Relaxed structures from a DFT study of As on Ga's site near the interface of Al2O3 on In0.5Ga0.5As(110)

They can include metastable forms and reference structures, such as a clean host or a free molecule. Learned potentials proposed many of the starting structures, and made any amorphous part.

A periodic cell (Al60As55Ga29H4In24O90, charge -2), relaxed in r2SCAN:
262
Lattice="11.849 0 0 0 12.4576 0 0.4713 -0.3127 30.4117" pbc="T T T"
As 7.447 8.242 0.171
As 1.616 8.325 0.175
As 1.686 4.264 0.256
Ga 9.344 2.38 0.419
As 7.479 4.136 0.497
As 1.765 0.189 0.553
Ga 3.107 6.317 0.575
Ga 8.955 10.167 0.558
As 7.864 12.447 0.602
Ga 2.735 10.357 0.84
Ga 2.913 2.346 1.006
As 8.143 6.308 1.535
H 8.768 0.201 1.799
In 0.237 4.158 2.448
In 0.215 8.307 2.384
In 6.023 8.354 2.44
In 6.044 -0.023 2.513
In 0.051 0.067 2.565
In 5.984 4.233 2.647
As 10.411 6.237 2.603
As 10.42 10.338 2.562
As 4.397 10.413 2.632
As 10.379 2.181 2.701
As 4.4 6.3 2.682
As 4.511 2.092 2.782
As 7.628 0.001 4.639
As 1.673 8.286 4.605
As 7.63 8.315 4.579
Ga 9.003 10.375 4.621
As 1.668 -0.01 4.666
Ga 9.002 2.094 4.731
As 1.709 4.172 4.657
As 7.652 4.174 4.685
Ga 3.082 6.247 4.719
Ga 9.041 6.248 4.697
Ga 3.029 10.371 4.705
Ga 3.036 2.067 4.769
In 6.045 -0.031 6.729
In 11.941 -0.028 6.748
In 11.952 4.119 6.723
In 6.055 8.278 6.683
In 11.945 8.291 6.688
As 4.437 10.349 6.742
As 10.342 10.36 6.71
As 4.438 2.046 6.806
As 10.351 2.047 6.807
In 6.045 4.129 6.751
As 4.446 6.206 6.77
As 10.369 6.204 6.78
As 1.697 -0.058 8.822
As 7.622 -0.049 8.832
As 1.687 4.1 8.821
As 7.633 4.093 8.845
Ga 3.059 6.177 8.804
Ga 8.999 6.173 8.837
As 1.693 8.256 8.769
As 7.637 8.25 8.787
Ga 3.068 10.325 8.806
Ga 8.99 10.336 8.78
Ga 3.051 2.026 8.857
Ga 9 2.021 8.871
As 4.447 6.137 10.837
In 6.017 -0.066 10.908
In 11.958 -0.082 10.91
As 4.412 1.992 10.925
In 6.025 4.05 10.912
In 11.955 4.057 10.921
As 10.357 6.141 10.91
In 6.039 8.211 10.866
In 11.95 8.236 10.851
As 4.456 10.292 10.852
As 10.333 10.309 10.85
As 10.34 1.989 10.959
Ga 3.104 6.122 12.887
Ga 8.937 6.087 12.947
As 1.744 8.203 12.889
Ga 3.149 10.266 12.943
Ga 8.888 10.312 12.865
As 7.533 -0.082 13.035
Ga 3.102 1.961 13.036
Ga 8.957 1.952 13.034
As 1.749 4.045 12.972
As 7.565 4.027 13.028
As 7.596 8.177 12.966
As 1.76 12.32 12.959
In 11.825 8.179 14.814
As 10.264 10.236 14.85
In 11.891 12.26 14.925
As 10.457 1.943 15.02
As 10.349 6.043 14.956
As 4.363 6.113 14.994
As 4.507 10.267 15.026
In 12.012 4.018 15.052
In 6.024 8.145 15.088
As 4.458 1.948 15.153
In 6.001 4.048 15.173
In 6.191 -0.09 15.351
Ga 2.558 6.34 16.681
Ga 2.788 9.948 16.764
Ga 8.958 10.232 16.942
Ga 2.835 1.948 17.021
As 7.931 3.788 16.984
Ga 9.008 5.991 17.031
As 1.698 12.217 16.955
As 1.092 8.215 17.082
As 7.605 8.055 17.197
As 1.493 4.149 17.307
As 7.808 -0.087 17.44
Ga 9.62 1.671 17.361
H 3.552 9.516 18.16
H 7.153 3.924 18.271
O 3.569 6.667 18.259
O 10.363 10.002 18.317
O 10.751 2.815 18.458
O 10 5.538 18.814
O 3.437 1.474 18.875
O 10.532 0.484 18.978
Al 11.362 4.422 19.043
O 5.045 4.142 19.1
Al 11.043 11.347 19.238
Al 2.151 0.143 19.304
Al 3.883 5.387 19.409
Al 3.895 8.014 19.38
O 5.319 9.092 19.524
Al 7.099 8.477 19.67
O 8.805 7.665 19.805
Al 9.78 9.118 19.765
O 8.117 9.896 19.823
O 0.858 11.207 19.773
Al 4.089 2.736 19.944
Al 11.179 1.834 19.971
O 6.363 11.629 20.073
O 1.138 1.406 20.211
O 2.846 4.151 20.17
Al 9.043 6.042 20.229
O 3.301 11.273 20.184
O 5.969 2.318 20.323
O 2.329 8.422 20.292
Al 4.983 10.637 20.333
Al 6.287 4.043 20.385
O 0.779 5.771 20.372
O 4.605 6.674 20.412
O 7.403 5.4 20.511
Al 1.968 10.149 20.602
O 11.075 3.636 20.694
O 11.271 8.536 20.702
Al 6.37 0.725 20.813
O 10.149 10.8 20.795
Al 0.842 7.454 20.884
Al 8.173 11.241 20.898
O 8.1 0.573 21.147
Al 1.724 4.672 21.434
O 6.813 7.976 21.444
O 3.628 2.196 21.633
Al 5.935 6.399 21.576
O 10.627 1.222 21.671
Al 1.936 1.831 21.731
O 5.418 4.592 21.833
O 9.917 5.968 21.808
O 5.194 0.371 22.023
Al 11.201 9.974 22.023
O 5.096 10.112 22.04
Al 10.354 4.253 22.193
O 1.172 9.914 22.155
Al 8.962 1.483 22.333
O 1.245 3.249 22.451
O 7.818 10.623 22.55
O 8.918 3.256 22.6
Al 6.591 9.306 22.615
O 2.671 5.486 22.676
O 0.612 7.126 22.689
O 1.444 0.522 22.795
Al 11.533 0.451 22.974
Al 4.921 1.965 22.969
Al 10.673 7.212 22.954
O 5.195 6.617 23.147
Al 4.733 11.526 23.104
O 10.383 8.929 23.204
O 6.672 2.131 23.276
Al 4.358 5.024 23.329
O 11.085 11.294 23.335
O 11.288 4.415 23.65
O 3.106 11.091 23.624
Al 1.986 9.745 23.756
O 8.973 0.557 23.875
Al 1.99 6.654 23.887
O 2.914 8.236 23.873
Al 7.655 3.372 23.997
O 4.363 3.395 24.055
O 4.226 0.779 24.238
Al 0.645 3.001 24.226
O 6.199 8.692 24.203
O 6.088 11.511 24.216
Al 2.439 0.3 24.321
O 11.309 1.631 24.266
Al 7.856 11.601 24.251
Al 4.544 7.656 24.391
O 10.136 6.67 24.525
O 6.901 4.747 24.638
Al 10.719 10.117 24.641
O 2.112 2.079 24.825
O 3.613 6.001 24.878
O 0.617 9.553 24.87
O 8.92 10.382 25.035
Al 9.816 1.497 25.186
Al 11.279 5.298 25.203
O 8.802 2.938 25.329
O 0.939 6.352 25.35
Al 5.537 0.19 25.519
Al 3.665 2.638 25.505
O 1.846 11.982 25.721
O 12.133 3.777 25.798
Al 6.568 8.411 25.903
O 7.331 0.151 25.958
Al 9.291 6.982 26.048
O 7.537 6.935 26.094
O 4.878 8.028 26.137
Al 6.81 5.261 26.284
O 4.658 11.354 26.447
O 4.865 1.648 26.462
O 10.888 10.49 26.532
Al 3.75 5.499 26.586
O 2.958 3.879 26.667
O 10.212 5.617 26.653
O 2.604 9.584 26.731
Al 0.81 9.827 26.664
Al 8.887 10.084 26.794
O 10.037 1.458 26.914
O 7.067 9.747 26.937
Al 2.913 11.368 26.933
O 5.326 5.299 27.088
Al 1.183 6.731 27.109
O 9.494 8.396 27.081
Al 8.89 3.014 27.156
Al 1.285 3.604 27.243
O 2.901 6.853 27.418
Al 3.742 8.456 27.444
O 7.633 4.255 27.495
O 12.182 8.219 27.459
Al 7.75 0.25 27.691
Al 5.674 10.607 27.724
O 0.72 5.201 27.92
O 8.997 11.457 27.915
O 1.018 11.097 27.988
O 3.141 0.266 28.144
O 0.891 2.089 28.08
Al 4.763 1.068 28.173
O 7.834 1.927 28.168
O 10.265 3.567 28.236
Al 10.801 5.231 28.292
Al 10.883 11.217 28.256
O 6.119 -0.238 28.375
Al 10.956 1.887 28.47
Al 10.69 8.209 28.471
O 4.662 9.466 28.522
Al 1.347 0.321 28.688
Al 6.75 3.251 28.786
O 11.36 0.251 29.003
O 5.245 2.432 29.119
O 10.533 6.66 29.175
O 10.568 9.764 29.307
H 4.674 5.995 29.864

A periodic cell (Al60As55Ga29H4In24O90, charge -1, net moment 1 μB), relaxed in r2SCAN:
262
Lattice="11.849 0 0 0 12.4576 0 0.4713 -0.3127 30.4117" pbc="T T T"
As 7.433 8.229 0.136
As 1.622 4.083 0.17
As 1.636 8.203 0.184
As 1.618 12.392 0.325
As 7.762 3.846 0.502
Ga 3.076 6.142 0.513
Ga 9.035 1.728 0.667
Ga 8.973 9.966 0.707
As 7.677 12.136 0.768
Ga 2.716 2.051 0.922
Ga 2.717 10.264 0.877
As 8.331 6.221 1.389
H 8.455 12.156 2.072
In 0.174 4.062 2.368
In 0.272 8.179 2.422
In 6.091 8.164 2.411
In 6.108 4.091 2.541
In 0.166 12.307 2.521
As 10.455 1.951 2.65
As 4.439 6.119 2.586
As 4.409 2.064 2.681
As 10.447 6.16 2.7
As 4.393 10.197 2.654
As 10.446 10.191 2.65
In 5.813 12.351 2.694
As 1.673 4.069 4.589
As 1.725 8.167 4.632
As 7.624 8.195 4.59
Ga 3.029 1.992 4.734
Ga 8.991 1.97 4.675
As 7.667 4.062 4.661
Ga 3.115 6.105 4.652
Ga 9.047 6.146 4.735
Ga 3.052 10.255 4.723
Ga 8.979 10.261 4.663
As 1.705 12.339 4.665
As 7.592 12.356 4.667
As 10.359 1.976 6.748
In 0.109 4.057 6.689
In 6.061 4.051 6.736
As 4.451 6.117 6.734
In 0.104 8.201 6.687
In 6.053 8.194 6.689
As 4.459 10.277 6.75
As 10.355 10.284 6.72
In 11.951 12.36 6.723
As 4.435 1.988 6.782
As 10.368 6.128 6.818
In 6.039 12.37 6.776
As 1.709 -0.09 8.802
As 7.645 -0.085 8.846
Ga 3.063 1.996 8.842
Ga 9.01 1.989 8.828
As 1.693 4.062 8.796
As 7.642 4.056 8.841
Ga 3.065 6.136 8.774
As 1.702 8.217 8.774
As 7.644 8.207 8.791
Ga 3.074 10.288 8.784
Ga 9 10.289 8.783
Ga 9.009 6.136 8.868
As 4.449 6.133 10.823
As 4.473 10.293 10.813
As 10.353 10.3 10.846
In 6.032 -0.063 10.915
In 11.966 -0.08 10.88
As 4.427 1.994 10.924
As 10.359 1.996 10.917
In 6.041 4.057 10.914
In 11.974 4.058 10.901
As 10.375 6.138 10.938
In 6.044 8.202 10.86
In 11.968 8.227 10.865
Ga 8.907 10.33 12.849
As 1.756 -0.11 12.939
Ga 3.107 6.147 12.875
As 1.754 8.232 12.915
Ga 3.154 10.298 12.873
As 7.582 -0.035 13.022
Ga 3.109 1.982 13.027
Ga 8.976 2.01 12.988
As 1.76 4.067 12.966
As 7.598 4.087 13.037
Ga 8.99 6.147 12.989
As 7.608 8.207 12.965
In 11.85 -0.128 14.869
In 11.934 8.306 14.938
As 10.261 10.277 14.854
As 4.564 10.375 14.891
As 10.454 2.032 14.992
As 4.378 6.151 14.986
As 10.427 6.152 15.018
In 5.999 8.203 15.05
In 12.042 4.086 15.053
As 4.452 1.987 15.164
In 6.003 4.074 15.153
In 6.225 -0.021 15.312
Ga 2.614 6.463 16.686
Ga 3 10.306 16.743
As 1.608 -0.082 16.927
Ga 8.917 10.269 16.914
Ga 2.804 2.04 17.018
As 7.927 3.826 17.006
Ga 9.021 6.021 17.027
As 1.361 8.479 17.149
As 7.575 8.06 17.172
Ga 9.607 1.759 17.318
As 1.508 4.268 17.329
As 7.81 -0.021 17.435
H 3.951 10.408 18.003
H 7.19 3.96 18.326
O 3.597 6.655 18.319
O 10.339 10.001 18.265
O 10.819 2.837 18.453
O 3.409 1.46 18.896
O 9.981 5.558 18.857
O 10.478 0.503 19.009
O 4.985 4.08 19.127
Al 11.349 4.452 19.093
Al 10.992 11.358 19.179
Al 2.111 0.153 19.284
Al 3.796 5.298 19.395
Al 3.875 7.861 19.569
Al 7.051 8.45 19.61
O 5.177 9.037 19.566
Al 9.751 9.117 19.707
O 8.055 9.883 19.668
O 0.796 11.195 19.725
O 8.777 7.676 19.876
Al 11.171 1.838 19.956
Al 4.032 2.696 19.986
O 6.273 11.576 20.051
O 2.783 4.097 20.23
O 3.207 11.294 20.243
O 1.11 1.378 20.26
Al 9.008 6.042 20.255
O 2.31 8.377 20.337
Al 4.864 10.622 20.317
O 5.943 2.309 20.396
Al 6.253 4.027 20.38
O 0.716 5.715 20.402
O 7.354 5.402 20.529
O 4.528 6.512 20.517
Al 1.893 10.118 20.523
O 11.304 8.562 20.638
Al 6.32 0.685 20.743
O 10.943 3.623 20.738
O 10.078 10.761 20.737
Al 8.107 11.211 20.747
Al 0.795 7.409 20.889
O 8.051 0.539 21.095
O 6.704 7.956 21.382
Al 1.665 4.63 21.492
Al 5.944 6.329 21.601
O 10.665 1.207 21.672
O 3.555 2.158 21.669
Al 1.863 1.802 21.787
O 5.452 4.507 21.906
O 9.831 5.946 21.872
Al 11.189 9.966 21.95
O 5.245 0.422 22.058
O 1.198 9.974 22.137
O 4.986 10.189 22.085
Al 9.008 1.425 22.227
Al 10.209 4.213 22.245
O 7.768 10.499 22.375
O 1.141 3.214 22.513
Al 6.469 9.267 22.538
O 8.74 3.158 22.606
O 2.627 5.452 22.713
O 0.575 7.091 22.699
O 1.415 0.511 22.941
Al 11.465 0.437 23.045
Al 4.829 1.979 22.993
Al 10.636 7.163 23.007
O 10.425 8.893 23.149
O 5.205 6.598 23.169
Al 4.759 11.612 23.215
Al 4.327 5.037 23.338
O 11.035 11.256 23.262
O 8.949 0.455 23.706
O 11.135 4.399 23.718
Al 1.979 9.672 23.699
O 2.899 8.187 23.81
O 6.453 1.966 23.884
Al 1.963 6.629 23.921
Al 7.962 11.404 23.936
O 4.28 3.424 24.039
O 4.088 0.736 24.137
Al 7.588 3.307 24.122
O 3.225 10.897 24.114
O 6.151 8.741 24.167
O 6.259 11.69 24.16
Al 0.47 3.009 24.297
O 11.187 1.571 24.357
Al 4.534 7.66 24.395
Al 2.345 0.588 24.464
O 10.133 6.731 24.624
Al 10.718 10.056 24.568
O 6.915 4.759 24.672
O 2.069 2.256 24.941
O 3.596 6.037 24.905
O 0.698 9.699 24.873
O 8.866 10.276 24.92
Al 9.514 1.293 25.239
Al 5.993 0.644 25.279
Al 11.23 5.34 25.272
O 8.819 2.93 25.353
O 0.902 6.41 25.39
Al 3.695 2.811 25.579
O 7.727 0.451 25.94
O 12.094 3.844 25.852
Al 6.566 8.521 25.89
O 2.053 -0.182 26.009
Al 3.349 11.067 25.951
O 7.53 7.024 26.079
O 4.828 8.195 26.106
Al 9.284 7.038 26.167
O 5.009 1.81 26.323
Al 6.849 5.328 26.307
O 10.788 10.409 26.323
O 4.96 11.514 26.28
Al 3.766 5.631 26.645
O 2.989 4.001 26.736
O 10.162 5.605 26.738
Al 0.673 10.004 26.722
Al 8.998 10.136 26.747
O 2.546 9.751 26.782
O 10.11 1.449 26.882
O 7.145 9.847 26.896
O 5.361 5.473 27.071
Al 8.997 3.099 27.161
Al 1.163 6.851 27.155
O 9.487 8.429 27.216
Al 1.313 3.692 27.259
O 2.892 6.994 27.419
O 7.719 4.331 27.514
O 12.195 8.368 27.513
Al 3.735 8.592 27.489
Al 7.923 0.349 27.711
Al 5.77 10.753 27.674
Al 1.753 0.346 27.79
O 0.941 1.994 27.819
O 0.746 5.281 27.929
O 0.513 11.489 27.937
O 9.084 11.486 27.958
Al 4.949 1.219 28.074
O 3.389 0.535 28.221
O 8.031 2.001 28.221
O 6.283 -0.105 28.286
Al 11.08 1.889 28.271
O 10.402 3.539 28.339
Al 10.845 5.267 28.377
O 4.746 9.602 28.448
Al 10.714 8.315 28.565
Al 10.738 11.499 28.764
Al 6.944 3.299 28.862
O 5.399 2.593 28.993
O 10.642 6.732 29.203
O 10.702 0.704 29.503
O 10.615 9.851 29.468
H 4.602 5.814 29.76

A periodic cell (Al60As55Ga29H4In24O90), relaxed in r2SCAN:
262
Lattice="11.849 0 0 0 12.4576 0 0.4713 -0.3127 30.4117" pbc="T T T"
As 1.6 4.03 0.169
As 7.535 8.017 0.2
As 1.625 8.138 0.172
As 1.575 12.308 0.332
As 7.736 3.915 0.529
Ga 3.063 6.077 0.508
Ga 9.105 1.751 0.66
Ga 9.003 9.936 0.687
As 7.71 12.145 0.796
Ga 2.669 1.971 0.884
Ga 2.7 10.2 0.865
As 8.259 6.116 1.62
H 8.487 12.144 2.097
In 0.207 3.968 2.389
In 0.252 8.127 2.397
In 6.026 8.131 2.43
In 0.157 12.232 2.542
In 6.017 3.997 2.583
As 4.405 6.062 2.594
As 4.372 10.162 2.647
As 10.454 1.891 2.68
As 4.359 1.968 2.655
As 10.454 6.063 2.715
As 10.424 10.128 2.663
In 5.818 12.297 2.709
As 1.662 3.997 4.616
As 1.689 8.089 4.619
As 7.591 8.115 4.596
Ga 3.011 1.915 4.741
Ga 8.963 1.894 4.7
As 7.63 3.978 4.668
Ga 3.093 6.04 4.669
Ga 3.032 10.173 4.739
Ga 8.951 10.178 4.677
As 1.69 12.26 4.681
As 7.571 12.277 4.685
Ga 9.014 6.063 4.769
In 11.931 3.968 6.712
As 4.423 6.035 6.743
In 6.024 8.11 6.709
In 11.932 8.13 6.691
As 10.326 10.203 6.724
In 11.928 12.273 6.743
As 4.405 1.904 6.785
As 10.334 1.889 6.763
In 6.029 3.966 6.756
As 10.352 6.049 6.822
As 4.426 10.189 6.772
In 6.005 12.284 6.794
Ga 3.022 1.905 8.847
As 1.657 3.973 8.812
As 7.617 3.965 8.847
Ga 3.034 6.046 8.786
As 1.674 8.128 8.773
As 7.616 8.122 8.799
Ga 3.042 10.199 8.826
Ga 8.97 10.204 8.793
As 1.674 12.276 8.822
Ga 8.98 1.895 8.851
Ga 8.975 6.048 8.871
As 7.61 12.282 8.858
As 4.428 6.04 10.817
As 4.387 1.899 10.915
As 10.32 1.892 10.944
In 6.003 3.953 10.915
In 11.931 3.959 10.92
As 10.338 6.044 10.931
In 6.013 8.117 10.873
In 11.931 8.136 10.858
As 4.434 10.199 10.867
As 10.317 10.21 10.853
In 5.991 12.302 10.929
In 11.937 12.28 10.911
Ga 3.085 6.052 12.867
As 1.725 8.132 12.896
Ga 8.863 10.25 12.854
Ga 3.078 1.898 13.025
Ga 8.935 1.892 13.026
As 1.73 3.981 12.968
As 7.543 3.963 13.037
Ga 8.912 6.023 12.96
As 7.575 8.116 12.97
Ga 3.124 10.198 12.956
As 1.741 12.255 12.96
As 7.513 12.315 13.048
In 11.797 8.141 14.813
As 10.247 10.205 14.83
In 11.867 12.234 14.916
As 10.452 1.927 15.011
As 10.326 6.003 14.97
As 4.349 6.068 14.976
As 4.481 10.231 15.048
In 12.013 3.997 15.059
In 5.993 8.105 15.077
As 4.433 1.906 15.151
In 5.978 3.998 15.179
In 6.164 -0.122 15.36
Ga 2.553 6.344 16.651
Ga 2.744 9.945 16.768
Ga 8.938 10.241 16.907
Ga 2.814 1.964 17.014
As 7.917 3.776 17.017
Ga 8.992 5.984 17.041
As 1.665 12.229 16.97
As 1.063 8.194 17.084
As 7.588 8.038 17.184
Ga 9.609 1.722 17.343
As 1.492 4.167 17.323
As 7.811 -0.07 17.426
O 3.562 6.697 18.235
H 3.48 9.52 18.204
H 7.193 3.856 18.349
O 10.377 10.035 18.258
O 10.784 2.867 18.458
O 9.973 5.581 18.839
O 3.424 1.501 18.897
O 10.501 0.536 18.983
O 4.991 4.158 19.094
Al 11.342 4.478 19.086
Al 11.036 11.395 19.163
Al 2.138 0.185 19.306
Al 3.831 5.413 19.383
Al 3.878 8.04 19.357
Al 7.086 8.517 19.613
O 5.281 9.139 19.561
Al 9.783 9.174 19.711
O 8.097 9.946 19.664
O 0.824 11.241 19.765
O 8.813 7.734 19.858
Al 11.18 1.878 19.95
Al 4.037 2.781 19.959
O 6.315 11.655 20.066
O 2.811 4.193 20.209
Al 9.019 6.1 20.24
O 3.266 11.318 20.197
O 1.126 1.426 20.25
Al 6.26 4.111 20.344
O 2.31 8.419 20.292
O 5.95 2.39 20.397
O 0.709 5.763 20.385
O 4.57 6.683 20.4
Al 4.93 10.679 20.361
O 7.365 5.474 20.498
Al 1.942 10.151 20.519
O 11.321 8.619 20.649
Al 6.348 0.769 20.747
O 10.958 3.666 20.733
O 10.113 10.827 20.73
Al 8.14 11.285 20.731
Al 0.818 7.461 20.855
O 8.081 0.621 21.087
O 6.763 8.026 21.388
Al 1.682 4.7 21.471
Al 5.925 6.438 21.54
O 3.571 2.226 21.646
O 10.687 1.257 21.664
Al 1.881 1.868 21.772
O 5.428 4.62 21.846
O 9.85 6.01 21.855
Al 11.227 10.034 21.943
O 5.269 0.49 22.06
O 1.24 10.036 22.136
O 5.026 10.255 22.115
Al 9.035 1.496 22.226
Al 10.232 4.283 22.23
O 7.799 10.577 22.37
O 1.165 3.282 22.497
Al 6.516 9.327 22.541
O 8.767 3.228 22.606
O 2.643 5.524 22.697
O 0.599 7.154 22.68
O 1.444 0.581 22.936
Al 11.495 0.502 23.039
Al 4.847 2.053 22.972
Al 10.66 7.237 22.979
O 5.201 6.695 23.121
O 10.458 8.967 23.153
Al 4.797 11.686 23.229
Al 4.346 5.12 23.304
O 11.066 11.324 23.263
O 8.967 0.53 23.709
O 11.16 4.467 23.701
Al 2.006 9.745 23.697
O 2.919 8.261 23.821
O 6.476 2.049 23.877
Al 1.983 6.703 23.896
Al 7.99 11.474 23.923
O 4.306 3.503 24.012
O 4.119 0.818 24.138
Al 7.619 3.386 24.112
O 3.252 10.974 24.114
O 6.191 8.806 24.169
O 6.292 11.771 24.181
O 11.211 1.641 24.35
Al 0.493 3.081 24.276
Al 4.561 7.732 24.38
Al 2.377 0.66 24.457
O 10.157 6.798 24.602
Al 10.746 10.128 24.568
O 6.931 4.833 24.659
O 2.092 2.33 24.933
O 3.639 6.104 24.89
O 0.729 9.784 24.879
O 8.892 10.359 24.925
Al 9.54 1.373 25.233
Al 11.255 5.413 25.247
Al 6.032 0.749 25.268
O 8.846 3.012 25.351
O 0.933 6.475 25.376
Al 3.723 2.887 25.553
O 12.111 3.914 25.835
Al 6.594 8.592 25.889
Al 3.372 11.125 25.942
O 2.097 -0.102 26.011
O 7.747 0.559 25.956
O 7.555 7.093 26.074
Al 9.31 7.105 26.143
O 4.856 8.266 26.098
O 5.025 1.885 26.326
Al 6.872 5.404 26.29
O 10.811 10.464 26.335
O 4.97 11.58 26.302
Al 3.804 5.699 26.627
O 3.019 4.073 26.719
O 10.199 5.683 26.725
Al 0.699 10.065 26.721
Al 9.019 10.205 26.747
O 2.571 9.82 26.793
O 10.13 1.527 26.883
O 7.169 9.913 26.908
O 5.393 5.532 27.082
Al 1.204 6.91 27.133
Al 9.028 3.167 27.157
Al 1.341 3.757 27.224
O 9.505 8.488 27.209
O 2.928 7.059 27.41
O 7.752 4.407 27.499
O 12.225 8.42 27.509
Al 3.769 8.658 27.479
Al 7.941 0.432 27.719
Al 5.79 10.822 27.681
Al 1.781 0.424 27.764
O 0.962 2.065 27.801
O 0.783 5.343 27.921
O 0.535 11.567 27.931
O 9.103 11.561 27.962
Al 4.964 1.293 28.077
O 6.304 -0.032 28.298
O 3.393 0.639 28.28
Al 11.107 1.964 28.266
O 8.068 2.084 28.255
O 10.424 3.613 28.347
Al 10.882 5.335 28.355
Al 10.741 8.359 28.54
O 4.779 9.653 28.459
Al 6.958 3.399 28.821
Al 10.759 11.555 28.753
O 5.437 2.665 28.996
O 10.646 6.785 29.212
O 10.72 0.773 29.502
O 10.617 9.893 29.458
H 4.595 5.75 29.764
